Simulation summary

| Formula | Symmetry | Case | Functional | Remark | Result |
|---|---|---|---|---|---|
| GaIn2P3 | No. 119 | - | hybrid DFT (HSE06) | - | theoretical band gap 1.48 eV |
| MgTi2O4 | Fd-3m | at 2.5 GPa | DFT (LDA) | - | theoretical band gap 0.00 eV |
| GeS | - | 2D sheet | MS2 | - | directionally averaged hole effective mass (harmonic mean) 0.704 m_e |
| corundum-type In2S3 | - | (11-20) biaxial strain, ε∥ = +3%, ε⊥ = 0 | DFT (PBEsol) | - | average of the two in-plane principal stresses (tension taken as positive) 4.499 GPa |
| HfTi3O8 | C222 | - | r2SCAN+D3(BJ)-ATM | - | theoretical direct band gap 2.677 eV |
| CaPd2As2 | I4/mmm | -4.5% biaxial strain in the (001) plane | DFT (r2SCAN) | - | V/N 18.2 A^3/atom |
| Ge3O8Si | No. 5 | uniaxial strain ε = +2% along [010] | PET-OMAD-S (machine-learned potential) | - | elastic strain energy 0.617 meV/atom; uniaxial stress (tension positive) 0.719 GPa |
| AlCl8Ta | No. 3 | - | PBE+D3(BJ) | - | crystal density 2.954 g cm⁻³; ⟨dNN⟩ 2.221 Å; cell length a 5.671 Å; b 8.083 Å; length of lattice vector c 6.033 Å; β (conventional cell) 92.43 degrees |
| fluorite-type AuGa2 | - | - | PET-OMAD-S (machine-learned potential) | without LO-TO splitting | maximum zone-center phonon frequency (no LO-TO splitting) 146 cm⁻¹ |
| 1T-HfS2 | - | - | MACE-MPA-0+D3(BJ) (machine-learned potential) | - | V/N 21.6 A^3/atom |
| AlAs3In4P2 | No. 119 | - | PET-OMat-S (machine-learned potential) | - | enthalpy of formation -0.27 eV per atom |
| SSeZr | - | 2D sheet, in the SnSeS lattice | DFT (PBE) | - | EA 5.12 eV |
| CrO3V | No. 161 | - | DFT (PBEsol) | doubtful: two programs disagree under PBEsol | density of states within about 0.2 eV of the Fermi energy 0.660 states/eV per atom; spin polarization around the Fermi energy 95.76 %; largest on-site spin moment 2.465 μB |
| GaTe | - | 2D sheet, in-plane strain: +2.4%, biaxial | revTPSS | doubtful | electron effective mass 0.28 m_e |
| Pb3HfSn2O9 | Cmmm | at 6 GPa | DFT (PBEsol) | doubtful | electron effective mass 0.29 m_e |
| IrSi2VZr | No. 119 | - | SevenNet-0 (machine-learned potential) | - | elastic constant C44 31.84 GPa; νH 0.422 |
| Mo2N8NbTaZr4 | No. 42 | (001) biaxial strain, ε = +1% | PET-MAD-S 1.6 (machine-learned potential) | - | elastic strain energy 3.793 meV/atom; average of the two in-plane principal stresses (tension taken as positive) 5.414 GPa |
| YZr3 | No. 221 | - | MACE-MPA-0 (machine-learned potential) | - | V/N 25.1 A^3/atom |
| Ge2SiSn | No. 156 | (0001) biaxial strain, ε = +2% | DFT (PBE) | - | cell length a 4.242 Å; length of lattice vector c 6.854 Å; crystal density 4.541 g cm⁻³; ⟨dNN⟩ 2.554 Å; smallest first-neighbour distance of silicon 2.556 Å; maximum first-shell bond length around silicon 2.640 Å |
| FeNbO6Sr2 | No. 123 | - | DFT (r2SCAN) | doubtful | spin polarization around the Fermi energy -46.33 % |
| MoZr2N3 | P-3m1 | - | DFT (PBE) | - | density of states within about 0.2 eV of the Fermi energy 0.524 states/eV per atom |
| Br2Co | No. 164 | - | rev-vdW-DF2 | - | V/N 23.7 A^3/atom |
| SrHfSb6 | Cm | - | DFT (r2SCAN) | doubtful: it includes the strain energy of another functional's geometry | enthalpy of formation -0.22 eV per atom |
| WCr3O12 | Pm | - | HSEsol | - | theoretical band gap 2.29 eV |
| vacancy-ordered double perovskite Cl6Cs2Ge | No. 225 | - | TPSS | - | theoretical band gap 2.53 eV |
| Ruddlesden–Popper O7Ru2Sr3 | No. 139 | (100) biaxial strain, ε = -2.25% | DFT (PBE) | - | magnetic moment per atom 0.31 μ_B/atom |
| Ru6Rh7Co | P3m1 | -2% biaxial strain in the (0001) plane | MACE-MPA-0 (machine-learned potential) | - | V/N 13.4 A^3/atom |
| MoS4V | No. 164 | uniaxial strain ε = +0.5% along [1-100] | PBE+D3(BJ) | - | density of states within about 0.4 eV of the Fermi energy 0.273 states/eV per atom; spin polarization around the Fermi energy -18.66 %; largest on-site spin moment 0.723 μB; elastic strain energy 0.206 meV/atom; uniaxial stress (tension positive) 0.960 GPa |
| MgO2Zn | No. 166 | - | DFT (r2SCAN) | - | enthalpy of formation -2.25 eV per atom |
| Ca2LaO6Ru | No. 148 | - | HSE06@PBE | not the ground state | largest on-site spin moment 2.001 μB |
| L12 Au3Pt | - | uniaxial strain ε = +1% along [111] | EAM (force field) | - | elastic strain energy 0.792 meV/atom; uniaxial stress (tension positive) 1.470 GPa |
| Cs2FeCdC6N6 | Fm-3m | - | DFT (LDA) | - | theoretical band gap 4.14 eV |